Relaxed structures from a DFT study of interstitial H near the interface of orthorhombic Hf0.5Zr0.5O2(100) on amorphous Al2O3

They can include metastable forms and reference structures, such as a clean host or a free molecule. Learned potentials proposed many of the starting structures, and made any amorphous part.

A periodic cell (Al54HHf25O181Zr25, charge +1), relaxed in r2SCAN:
286
Lattice="11.3069 0 0 0.0483 11.343 0 0 0 24.4208" pbc="T T T"
O 6.208 1.583 0.043
O 7.125 3.946 0.012
O 8.623 6.127 0.149
O 3.623 8.167 0.093
O 7.497 8.728 0.129
O 4.496 10.77 0.088
O 1.398 3.392 0.173
O 4.71 4.476 0.221
O 10.088 10.078 0.374
O 9.033 2.179 0.53
O 11.135 6.438 0.52
O 1.815 10.971 0.518
Zr 6.478 11.062 0.857
Zr 4.151 6.377 1.042
Zr 1.924 1.627 1.132
Zr 8.879 4.248 1.131
Zr 11.098 8.317 1.216
Hf 5.559 3.023 1.438
Hf 1.078 5.061 1.411
Hf 3.242 9.706 1.427
Hf 9.893 0.608 1.547
Hf 7.555 7.217 1.5
O 3.813 1.787 1.806
O 8.186 10.927 1.953
O 10.668 4.032 2.077
O 1.545 8.587 2.057
O 5.934 6.181 2.234
O 9.446 7.921 2.415
O 5.111 10.181 2.436
O 0.427 1.132 2.503
O 2.802 5.636 2.53
O 6.128 1.189 2.636
O 7.31 3.41 2.558
O 3.86 7.995 2.727
O 1.667 3.366 2.808
O 8.381 5.664 2.786
O 10.589 10.263 2.862
O 0.383 6.395 3.108
O 7.104 8.528 3.118
O 2.657 10.939 3.095
O 9.403 1.748 3.233
O 4.877 3.928 3.199
Zr 4.451 0.516 3.58
Zr 8.808 9.663 3.704
Zr 11.154 2.891 3.784
Zr 2.108 7.443 3.789
Zr 6.601 5.12 3.854
Hf 7.567 1.849 4.072
Hf 3.078 4.153 4.095
Hf 9.884 6.373 4.073
Hf 5.336 8.606 4.093
Hf 0.812 10.901 4.104
O 3.226 1.975 4.628
O 7.692 11.123 4.616
O 10.018 4.336 4.672
O 5.425 6.586 4.701
O 0.952 8.872 4.652
O 2.407 5.834 5.135
O 9.219 8.098 5.092
O 4.691 10.369 5.087
O 0.145 1.285 5.152
O 6.946 3.537 5.206
O 5.747 1.327 5.327
H 3.872 1.902 5.36
O 1.353 3.53 5.422
O 8.097 5.836 5.375
O 3.557 8.115 5.39
O 10.355 10.377 5.43
O 8.816 2.015 5.839
O 4.341 4.258 5.825
O 11.127 6.564 5.819
O 6.615 8.843 5.81
O 2.075 11.089 5.845
Zr 8.755 4.098 6.423
Zr 4.225 6.352 6.428
Zr 10.996 8.636 6.412
Zr 6.482 10.905 6.374
Zr 1.835 1.776 6.511
Hf 9.927 0.598 6.739
Hf 0.952 5.136 6.734
Hf 7.767 7.42 6.718
Hf 3.24 9.69 6.736
Hf 5.549 2.909 6.787
O 3.771 1.738 7.217
O 6.086 6.232 7.249
O 10.585 3.958 7.304
O 1.531 8.579 7.3
O 8.288 10.802 7.303
O 2.728 5.63 7.722
O 0.401 1.091 7.774
O 7.292 3.418 7.81
O 9.52 7.948 7.772
O 5.029 10.205 7.782
O 6.134 1.167 8.02
O 8.46 5.676 7.994
O 3.896 7.946 8.006
O 10.63 10.194 8.043
O 1.584 3.366 8.089
O 9.377 1.749 8.501
O 4.899 3.977 8.493
O 0.373 6.277 8.457
O 7.152 8.494 8.457
O 2.663 10.832 8.487
Zr 4.378 0.577 9.045
Zr 6.634 5.173 9.044
Zr 2.117 7.378 9.024
Zr 11.07 2.861 9.102
Zr 8.825 9.707 9.103
Hf 0.807 10.805 9.323
Hf 3.092 4.008 9.379
Hf 9.886 6.4 9.368
Hf 5.377 8.578 9.412
Hf 7.591 1.86 9.451
O 5.36 6.537 9.829
O 3.174 1.96 9.912
O 0.923 8.8 9.921
O 10.042 4.37 10.002
O 7.697 11.179 9.969
O 0.178 1.183 10.331
O 2.429 5.728 10.256
O 6.979 3.593 10.399
O 9.298 8.115 10.43
O 4.731 10.336 10.498
O 8.056 5.897 10.559
O 10.295 10.433 10.645
O 5.722 1.35 10.717
O 1.298 3.476 10.747
O 3.517 8.063 10.671
O 6.785 8.9 11.002
O 8.884 2.028 11.173
O 4.341 4.23 11.218
O 11.114 6.603 11.194
O 2.097 10.909 11.191
Zr 1.875 1.552 11.551
Zr 8.615 4.179 11.688
Zr 4.097 6.277 11.653
Zr 11.058 8.757 11.672
Zr 6.506 10.869 11.718
Hf 0.801 5.055 11.919
Hf 7.88 7.434 11.979
Hf 3.384 9.543 12.123
Hf 10.004 0.618 12.192
Hf 5.346 2.756 12.22
O 5.907 6.847 12.342
O 10.446 4.117 12.673
O 2.354 5.935 12.749
O 8.438 10.685 12.71
O 3.431 1.978 12.758
O 1.506 8.542 12.798
O 0.388 1.636 12.956
O 7.098 3.408 12.998
O 8.32 5.729 13.121
O 9.677 8.094 13.148
O 11.112 10.365 13.127
O 6.12 0.937 13.223
O 5.197 9.812 13.175
O 3.815 7.717 13.442
O 7.381 8.281 13.837
O 9.416 1.973 13.924
O 1.367 3.877 13.914
Al 5.626 7.806 13.899
O 2.864 10.461 13.901
Al 10.964 2.977 13.967
O 4.416 3.824 14.113
Al 2.109 7.172 14.065
Al 8.675 9.524 14.095
Al 2.9 2.912 14.183
Al 1.197 9.933 14.21
Al 7.913 2.74 14.392
O 0.314 6.375 14.471
Al 7.685 5.758 14.771
O 5.932 6.099 14.794
Al 10.19 7.372 14.761
Al 6.402 0.355 14.858
Al 4.21 9.967 15.012
Al 4.479 5.184 15.198
O 1.579 8.438 15.298
O 7.786 10.578 15.274
O 8.09 4.157 15.44
Al 0.969 4.966 15.412
O 2.762 5.827 15.361
O 10.039 9.072 15.416
O 6.974 1.843 15.525
O 5.269 8.543 15.488
O 2.364 2.114 15.554
O 10.806 3.874 15.599
O 0.773 10.997 15.645
O 8.927 6.62 15.749
O 5.06 11.339 15.808
Al 1.67 0.917 16.512
O 3.231 9.953 16.528
Al 11.02 9.983 16.603
Al 9.375 4.003 16.673
O 4.452 4.884 16.947
Al 6.12 8.158 16.994
Al 2.214 8.649 16.959
Al 8.216 10.318 16.971
Al 7.321 2.003 17.219
O 1.169 5.233 17.228
O 9.073 2.342 17.282
O 7.858 8.643 17.333
O 6.651 6.467 17.417
Al 2.928 5.664 17.474
O 9.819 10.921 17.46
Al 4.34 11.011 17.495
O 0.48 1.414 17.748
Al 8.558 6.898 17.683
O 7.302 0.306 17.766
O 3.097 7.387 17.769
O 0.723 9.184 17.822
O 2.797 0.652 17.864
Al 5.941 4.871 17.91
O 5.34 9.428 17.912
O 6.44 3.22 17.976
O 8.976 5.089 18.001
Al 10.125 1.226 18.192
O 10.335 7.158 18.26
Al 0.221 5.856 18.603
O 5.059 0.279 19.018
Al 1.647 1.1 19.178
O 3.108 5.352 19.297
Al 0.047 8.344 19.308
Al 6.898 0.101 19.477
O 1.217 7.005 19.494
Al 4.99 9.241 19.597
O 5.848 4.972 19.671
O 7.978 6.827 19.716
O 10.18 2.1 19.775
O 1.663 2.852 19.751
O 10.845 4.732 19.778
Al 3.059 7.248 19.755
O 3.212 9.216 19.832
O 4.984 7.501 19.865
Al 9.034 5.137 19.956
O 0.528 11.197 19.977
O 8.743 0.16 20.068
O 9.831 8.911 20.138
Al 3.044 3.887 20.239
O 4.439 2.838 20.294
O 8.115 3.697 20.313
Al 6.301 6.485 20.34
O 6.428 9.994 20.341
Al 4.442 1.087 20.443
O 6.791 1.629 20.374
Al 0.067 3.196 20.415
Al 6.262 3.385 20.405
O 2.759 0.559 20.523
Al 8.585 1.967 20.644
Al 2.052 10.253 20.745
Al 10.244 10.604 20.658
O 0.828 8.947 20.975
Al 8.904 7.704 21.131
O 9.314 5.999 21.564
O 3.039 7.168 21.8
O 2.515 4.288 21.94
O 5.016 0.295 21.958
O 0.205 2.75 22.126
O 6.421 6.276 22.077
O 7.754 8.714 22.052
Al 6.337 10.289 22.081
O 6.188 3.548 22.237
O 8.719 2.071 22.418
O 0.469 6.347 22.443
Al 0.283 8.107 22.405
O 2.787 10.1 22.417
O 10.302 10.571 22.412
Al 2.131 5.896 22.64
O 5.302 8.902 22.558
Al 3.597 8.553 22.783
Al 1.788 2.97 22.914
O 9.879 7.988 22.912
Al 3.656 0.139 23.097
Al 6.591 7.79 23.117
Al 7.222 2.508 23.309
Al 10.06 6.001 23.282
O 2.741 1.597 23.397
Al 10.178 2.461 23.431
Al 6.055 4.99 23.384
Al 8.872 9.585 23.39
O 7.458 10.882 23.351
O 10.044 4.226 23.774
O 0.828 8.93 23.829
Al 0.26 10.674 23.809
O 11.164 1.089 24.231
O 5.93 6.684 24.337
O 2.422 5.825 24.375

A periodic cell (Al54HHf25O181Zr25, net moment 1 μB), relaxed in r2SCAN:
286
Lattice="11.3069 0 0 0.0483 11.343 0 0 0 24.4208" pbc="T T T"
O 6.199 1.591 0.039
O 7.122 3.954 0.017
O 3.622 8.173 0.098
O 7.512 8.715 0.119
O 4.496 10.771 0.089
O 1.396 3.396 0.17
O 4.705 4.482 0.214
O 8.623 6.125 0.151
O 10.088 10.076 0.379
O 9.014 2.178 0.52
O 11.133 6.444 0.513
O 1.817 10.977 0.514
Zr 6.468 11.082 0.876
Zr 4.151 6.384 1.047
Zr 1.919 1.633 1.138
Zr 8.872 4.249 1.142
Zr 11.096 8.316 1.23
Hf 5.554 3.032 1.44
Hf 1.074 5.066 1.414
Hf 3.244 9.714 1.439
Hf 7.558 7.221 1.506
Hf 9.885 0.61 1.555
O 3.808 1.796 1.801
O 8.181 10.929 1.952
O 10.665 4.034 2.07
O 1.546 8.599 2.059
O 5.935 6.18 2.228
O 9.442 7.925 2.417
O 5.109 10.193 2.445
O 0.423 1.137 2.501
O 2.797 5.644 2.528
O 6.123 1.195 2.624
O 7.303 3.415 2.558
O 3.862 8.002 2.726
O 1.659 3.377 2.801
O 8.377 5.667 2.787
O 10.577 10.275 2.872
O 0.377 6.41 3.095
O 7.101 8.534 3.112
O 2.655 10.948 3.095
O 9.393 1.757 3.226
O 4.868 3.937 3.19
Zr 4.448 0.531 3.596
Zr 8.798 9.674 3.727
Zr 11.149 2.893 3.789
Zr 2.11 7.452 3.795
Zr 6.593 5.124 3.861
Hf 7.558 1.845 4.086
Hf 3.07 4.16 4.096
Hf 9.881 6.378 4.078
Hf 5.34 8.61 4.107
Hf 0.811 10.906 4.115
O 3.204 1.992 4.61
O 0.946 8.875 4.647
O 7.675 11.133 4.621
O 10.012 4.34 4.665
O 5.416 6.59 4.691
O 0.136 1.288 5.145
O 2.399 5.84 5.13
O 9.218 8.102 5.09
O 4.684 10.373 5.101
O 6.945 3.541 5.205
O 5.711 1.352 5.296
H 3.828 1.93 5.364
O 1.339 3.54 5.414
O 8.094 5.84 5.372
O 3.555 8.118 5.387
O 10.351 10.378 5.435
O 8.815 2.018 5.838
O 4.349 4.277 5.804
O 11.122 6.563 5.813
O 6.616 8.826 5.805
O 2.083 11.093 5.841
Zr 8.748 4.101 6.428
Zr 4.217 6.355 6.432
Zr 10.995 8.636 6.419
Zr 6.42 10.921 6.402
Zr 1.811 1.78 6.511
Hf 0.941 5.132 6.736
Hf 7.759 7.423 6.723
Hf 9.893 0.585 6.758
Hf 5.537 2.921 6.783
Hf 3.248 9.688 6.755
O 3.738 1.827 7.195
O 6.083 6.225 7.239
O 10.574 3.956 7.301
O 1.529 8.57 7.292
O 8.277 10.788 7.32
O 2.72 5.611 7.712
O 0.386 1.076 7.778
O 7.286 3.426 7.809
O 9.528 7.936 7.768
O 5.093 10.063 7.857
O 6.16 1.17 7.995
O 8.462 5.671 7.994
O 3.876 7.911 8.013
O 10.625 10.177 8.046
O 1.553 3.37 8.094
O 9.365 1.755 8.504
O 4.902 3.992 8.489
O 0.368 6.271 8.453
O 7.175 8.435 8.491
O 2.656 10.815 8.47
Zr 4.372 0.536 8.975
Zr 6.632 5.184 9.039
Zr 2.112 7.359 9.024
Zr 11.057 2.854 9.108
Zr 8.8 9.697 9.1
Hf 0.796 10.799 9.32
Hf 3.091 3.98 9.369
Hf 9.882 6.405 9.366
Hf 5.369 8.585 9.427
Hf 7.57 1.868 9.451
O 5.35 6.526 9.833
O 3.168 1.955 9.908
O 0.925 8.794 9.913
O 10.045 4.378 10.003
O 7.707 11.189 9.978
O 0.178 1.178 10.337
O 2.431 5.71 10.254
O 6.981 3.607 10.4
O 9.317 8.112 10.44
O 8.06 5.904 10.561
O 4.731 10.334 10.558
O 10.303 10.432 10.648
O 5.758 1.359 10.716
O 1.294 3.466 10.748
O 3.507 8.056 10.674
O 6.818 8.916 11.001
O 8.899 2.043 11.173
O 4.343 4.226 11.22
O 11.131 6.603 11.191
O 2.089 10.889 11.195
Zr 1.901 1.539 11.532
Zr 4.105 6.269 11.648
Zr 8.623 4.182 11.683
Zr 11.07 8.758 11.666
Zr 6.513 10.88 11.711
Hf 0.812 5.052 11.907
Hf 7.89 7.441 11.976
Hf 3.401 9.541 12.123
Hf 10.021 0.622 12.178
Hf 5.356 2.748 12.199
O 5.912 6.866 12.337
O 10.456 4.128 12.673
O 8.45 10.696 12.716
O 3.44 1.977 12.758
O 2.357 5.935 12.751
O 1.509 8.541 12.807
O 0.399 1.642 12.948
O 7.103 3.408 12.993
O 8.329 5.732 13.121
O 11.117 10.367 13.133
O 6.118 0.937 13.226
O 9.689 8.097 13.151
O 5.216 9.797 13.213
O 3.82 7.716 13.448
O 7.398 8.277 13.846
O 9.426 1.981 13.927
O 1.375 3.878 13.923
Al 5.635 7.825 13.895
O 2.875 10.464 13.903
Al 10.973 2.979 13.957
O 4.417 3.831 14.118
Al 2.112 7.176 14.061
Al 8.689 9.53 14.089
Al 2.908 2.912 14.179
Al 1.207 9.934 14.202
Al 7.918 2.741 14.384
O 0.319 6.38 14.484
Al 7.689 5.763 14.765
O 5.938 6.103 14.793
Al 10.193 7.373 14.76
Al 6.41 0.349 14.852
Al 4.226 9.964 15.006
Al 4.484 5.192 15.194
O 1.583 8.442 15.302
O 7.796 10.576 15.276
O 8.089 4.159 15.438
Al 0.974 4.967 15.411
O 2.766 5.833 15.371
O 10.042 9.07 15.425
O 6.986 1.836 15.521
O 5.276 8.536 15.5
O 2.384 2.112 15.556
O 10.811 3.877 15.598
O 0.784 10.996 15.646
O 8.933 6.616 15.752
O 5.075 11.335 15.814
Al 1.681 0.917 16.508
O 3.245 9.95 16.527
Al 11.032 9.98 16.601
Al 9.378 4.008 16.665
O 4.461 4.891 16.948
Al 6.13 8.158 16.999
Al 2.223 8.651 16.957
Al 8.23 10.316 16.969
Al 7.328 2 17.213
O 1.175 5.23 17.232
O 9.081 2.345 17.277
O 7.867 8.643 17.341
O 6.659 6.468 17.423
Al 2.933 5.667 17.466
O 9.832 10.922 17.461
Al 4.351 11.009 17.494
O 0.492 1.418 17.744
Al 8.566 6.896 17.68
O 7.318 0.306 17.768
O 3.099 7.388 17.775
O 0.732 9.184 17.826
O 2.802 0.645 17.863
Al 5.949 4.87 17.908
O 5.349 9.427 17.922
O 6.447 3.219 17.966
O 8.983 5.088 18.001
Al 10.135 1.231 18.18
O 10.342 7.156 18.262
Al 0.226 5.853 18.604
O 5.068 0.291 19.012
Al 1.653 1.096 19.176
O 3.112 5.35 19.295
Al 0.053 8.342 19.31
Al 6.901 0.101 19.477
O 1.22 7.001 19.5
Al 4.994 9.234 19.603
O 5.856 4.968 19.67
O 7.985 6.826 19.719
O 10.183 2.094 19.769
O 1.667 2.848 19.752
O 10.85 4.728 19.778
Al 3.062 7.244 19.756
O 3.217 9.212 19.836
O 4.989 7.495 19.868
Al 9.039 5.137 19.956
O 0.533 11.197 19.979
O 8.741 0.155 20.08
O 9.837 8.91 20.138
Al 3.046 3.887 20.239
O 4.442 2.839 20.3
O 8.121 3.695 20.311
Al 6.309 6.482 20.34
O 6.423 10 20.346
Al 4.448 1.087 20.443
O 6.793 1.63 20.373
Al 0.069 3.19 20.414
Al 6.268 3.385 20.415
O 2.766 0.556 20.519
Al 8.588 1.963 20.643
Al 2.056 10.251 20.747
Al 10.247 10.603 20.661
O 0.832 8.946 20.977
Al 8.911 7.704 21.138
O 9.319 5.996 21.565
O 3.044 7.169 21.803
O 2.513 4.291 21.939
O 5.015 0.297 21.96
O 7.753 8.717 22.046
O 0.205 2.749 22.125
O 6.427 6.275 22.077
Al 6.338 10.293 22.089
O 6.199 3.549 22.242
O 8.723 2.072 22.414
O 0.47 6.349 22.441
Al 0.284 8.109 22.41
O 2.79 10.101 22.417
O 10.306 10.572 22.414
Al 2.132 5.899 22.643
O 5.304 8.902 22.558
Al 3.6 8.554 22.79
Al 1.787 2.973 22.915
O 9.877 7.989 22.902
Al 3.655 0.141 23.102
Al 6.597 7.79 23.117
Al 7.237 2.511 23.325
Al 10.061 6 23.288
O 2.74 1.599 23.39
Al 10.177 2.462 23.434
Al 6.053 4.993 23.388
Al 8.869 9.586 23.398
O 7.457 10.882 23.36
O 10.042 4.224 23.775
O 0.826 8.931 23.833
Al 0.259 10.675 23.819
O 11.157 1.092 24.236
O 5.924 6.689 24.332
O 2.421 5.83 24.376

A periodic cell (Al54HHf25O181Zr25, net moment 1 μB), relaxed in r2SCAN:
286
Lattice="11.3069 0 0 0.0483 11.343 0 0 0 24.4208" pbc="T T T"
O 6.172 1.608 0.049
O 7.1 3.966 0.022
O 1.376 3.415 0.147
O 8.608 6.12 0.145
O 3.603 8.203 0.131
O 7.516 8.691 0.105
O 4.467 10.78 0.104
O 4.679 4.488 0.201
O 10.07 10.081 0.374
O 8.971 2.179 0.489
O 11.115 6.443 0.503
O 1.799 10.99 0.554
Zr 6.408 11.115 0.916
Zr 4.128 6.393 1.049
Zr 1.895 1.664 1.131
Zr 8.86 4.258 1.137
Zr 11.083 8.308 1.224
Hf 5.556 3.064 1.435
Hf 1.066 5.069 1.41
Hf 9.837 0.619 1.519
Hf 7.529 7.207 1.49
Hf 3.234 9.746 1.489
O 3.783 1.806 1.803
O 8.141 10.937 1.944
O 10.646 4.03 2.056
O 1.523 8.62 2.073
O 5.919 6.129 2.205
O 9.418 7.92 2.405
O 0.387 1.116 2.469
O 7.315 3.423 2.546
O 2.79 5.63 2.519
O 5.07 10.246 2.498
O 6.1 1.237 2.646
O 3.85 8.008 2.743
O 1.623 3.377 2.765
O 8.363 5.677 2.785
O 10.505 10.262 2.842
O 0.365 6.415 3.079
O 7.055 8.531 3.09
O 9.389 1.748 3.208
O 4.872 3.904 3.209
O 2.632 10.932 3.214
Zr 4.4 0.705 3.676
Zr 8.728 9.648 3.71
Zr 11.132 2.887 3.778
Zr 2.101 7.433 3.802
Zr 6.588 5.133 3.868
Hf 0.681 10.889 4.03
Hf 7.562 1.854 4.079
Hf 3.067 4.079 4.098
Hf 9.87 6.383 4.067
Hf 5.302 8.667 4.115
O 3.14 2.003 4.623
O 10.001 4.343 4.643
O 0.932 8.872 4.634
O 7.682 11.128 4.619
O 5.432 6.617 4.675
O 0.18 1.267 5.117
O 2.412 5.821 5.115
O 9.213 8.109 5.084
H 2.779 10.989 5.085
O 6.952 3.54 5.186
O 4.642 10.409 5.169
O 5.768 1.34 5.318
O 1.298 3.578 5.392
O 8.101 5.842 5.372
O 3.56 8.116 5.402
O 10.378 10.382 5.431
O 8.857 2.018 5.817
O 4.355 4.29 5.809
O 11.133 6.574 5.796
O 6.62 8.845 5.798
O 2.152 11.038 5.832
Zr 1.935 1.884 6.437
Zr 8.753 4.093 6.418
Zr 4.235 6.332 6.411
Zr 11.026 8.633 6.412
Zr 6.451 10.928 6.414
Hf 9.96 0.602 6.746
Hf 0.954 5.161 6.729
Hf 7.771 7.429 6.719
Hf 5.501 2.886 6.75
Hf 3.376 9.593 6.888
O 6.097 6.236 7.23
O 3.754 1.825 7.301
O 10.589 3.966 7.288
O 1.558 8.565 7.305
O 8.316 10.798 7.313
O 0.487 1.069 7.717
O 2.729 5.639 7.703
O 7.279 3.405 7.769
O 9.554 7.934 7.759
O 5.183 10.023 7.93
O 6.18 1.151 8.001
O 8.477 5.663 7.985
O 3.916 7.894 8.04
O 10.658 10.185 8.035
O 1.595 3.394 8.057
O 9.414 1.751 8.488
O 4.918 4.001 8.479
O 0.38 6.271 8.454
O 7.218 8.41 8.507
O 2.703 10.764 8.49
Zr 4.399 0.528 8.991
Zr 6.65 5.166 9.017
Zr 2.121 7.342 9.042
Zr 11.104 2.858 9.074
Zr 8.838 9.698 9.087
Hf 0.828 10.801 9.305
Hf 7.603 1.853 9.427
Hf 3.124 3.96 9.369
Hf 9.89 6.398 9.362
Hf 5.426 8.559 9.48
O 5.381 6.504 9.845
O 3.204 1.949 9.941
O 0.943 8.792 9.915
O 10.076 4.364 9.993
O 7.729 11.174 9.974
O 0.21 1.178 10.302
O 2.459 5.691 10.252
O 7.029 3.595 10.358
O 9.336 8.109 10.439
O 8.085 5.894 10.558
O 4.752 10.32 10.591
O 10.325 10.434 10.637
O 5.79 1.355 10.717
O 1.312 3.459 10.73
O 3.531 8.04 10.685
O 6.845 8.908 11.022
O 8.914 2.023 11.164
O 4.37 4.212 11.222
O 11.154 6.599 11.181
O 2.106 10.884 11.197
Zr 1.907 1.529 11.533
Zr 8.638 4.162 11.668
Zr 4.124 6.254 11.657
Zr 11.086 8.756 11.661
Zr 6.533 10.877 11.715
Hf 0.824 5.04 11.896
Hf 7.916 7.421 11.984
Hf 3.417 9.531 12.131
Hf 10.027 0.612 12.177
Hf 5.351 2.724 12.209
O 5.927 6.867 12.341
O 10.468 4.122 12.663
O 2.366 5.925 12.747
O 8.465 10.689 12.724
O 3.441 1.966 12.773
O 1.522 8.532 12.807
O 0.4 1.638 12.94
O 7.107 3.39 12.975
O 8.337 5.713 13.118
O 9.703 8.087 13.147
O 11.131 10.36 13.128
O 6.113 0.92 13.229
O 5.234 9.779 13.228
O 3.83 7.702 13.454
O 9.43 1.98 13.92
O 1.378 3.873 13.92
Al 5.646 7.827 13.898
O 7.416 8.258 13.857
O 2.886 10.455 13.907
Al 10.977 2.976 13.953
O 4.42 3.826 14.124
Al 2.118 7.167 14.06
Al 8.695 9.52 14.096
Al 2.91 2.909 14.186
Al 1.217 9.926 14.203
Al 7.921 2.739 14.376
O 0.326 6.375 14.482
Al 7.693 5.761 14.762
O 5.943 6.097 14.792
Al 10.201 7.366 14.76
Al 6.411 0.338 14.856
Al 4.232 9.955 15.016
Al 4.488 5.19 15.197
O 1.588 8.436 15.302
O 7.796 10.567 15.278
O 8.089 4.155 15.431
Al 0.976 4.962 15.411
O 2.768 5.827 15.371
O 10.047 9.065 15.421
O 6.99 1.83 15.511
O 5.281 8.528 15.508
O 2.378 2.116 15.564
O 10.812 3.874 15.595
O 0.787 10.992 15.643
O 8.94 6.61 15.752
O 5.076 11.331 15.82
Al 1.677 0.915 16.509
O 3.247 9.945 16.532
Al 11.03 9.979 16.599
Al 9.376 4.006 16.66
O 4.459 4.893 16.951
Al 6.128 8.156 17.009
Al 2.22 8.65 16.958
Al 8.225 10.314 16.973
Al 7.326 1.999 17.204
O 1.173 5.231 17.232
O 9.078 2.343 17.27
O 7.867 8.641 17.343
O 6.658 6.466 17.425
Al 2.932 5.668 17.468
O 9.828 10.92 17.456
Al 4.347 11.009 17.499
O 0.485 1.415 17.743
Al 8.565 6.894 17.678
O 7.311 0.305 17.767
O 3.097 7.39 17.778
O 0.729 9.184 17.824
O 2.795 0.641 17.864
O 6.445 3.219 17.95
Al 5.949 4.868 17.907
O 5.351 9.429 17.932
O 8.98 5.086 17.998
Al 10.128 1.228 18.178
O 10.339 7.157 18.261
Al 0.224 5.857 18.603
O 5.059 0.3 19.012
Al 1.646 1.096 19.176
O 3.108 5.355 19.297
Al 0.047 8.346 19.311
Al 6.891 0.105 19.477
O 1.216 7.006 19.501
Al 4.987 9.236 19.614
O 1.662 2.851 19.746
O 5.852 4.966 19.669
O 7.978 6.827 19.716
O 10.174 2.098 19.761
O 10.845 4.734 19.775
Al 3.057 7.25 19.761
O 3.211 9.217 19.841
O 4.982 7.496 19.872
Al 9.033 5.14 19.953
O 0.524 11.2 19.979
O 8.734 0.159 20.07
O 9.829 8.913 20.135
Al 3.04 3.891 20.237
O 4.435 2.844 20.306
O 8.114 3.699 20.307
Al 6.303 6.481 20.338
Al 4.441 1.091 20.447
O 6.784 1.634 20.371
Al 0.062 3.193 20.401
Al 6.261 3.387 20.427
O 6.405 10.015 20.361
O 2.758 0.56 20.52
Al 8.578 1.967 20.634
Al 10.237 10.605 20.661
Al 2.047 10.255 20.752
O 0.822 8.95 20.977
Al 8.9 7.709 21.137
O 9.308 5.999 21.56
O 3.036 7.184 21.816
O 2.504 4.3 21.933
O 4.997 0.309 21.972
O 7.739 8.722 22.039
O 0.195 2.753 22.111
O 6.416 6.276 22.075
Al 6.318 10.307 22.105
O 6.199 3.546 22.249
O 8.713 2.07 22.402
O 0.459 6.356 22.435
Al 0.27 8.116 22.41
O 2.77 10.112 22.428
O 10.293 10.574 22.413
Al 2.12 5.908 22.64
O 5.286 8.911 22.568
Al 3.581 8.568 22.819
Al 1.774 2.981 22.901
O 9.864 7.992 22.9
Al 3.637 0.15 23.111
Al 6.582 7.795 23.111
Al 7.241 2.511 23.342
Al 10.049 6.001 23.28
O 2.715 1.604 23.395
Al 10.165 2.468 23.412
Al 6.032 4.996 23.385
Al 8.843 9.587 23.403
O 7.429 10.883 23.385
O 10.022 4.224 23.761
O 0.812 8.938 23.835
Al 0.244 10.68 23.822
O 11.137 1.1 24.222
O 5.899 6.699 24.327
O 2.405 5.849 24.372
